Simulation summary

crystal  case  theory  remark  energy of mixing from MoVS4 and MoNbS4 as such sheets [meV/atom]
Mo3NbV2S12  sheet  DFT (LDA)  doubtful: it includes the strain energy of another functional's geometry  2.368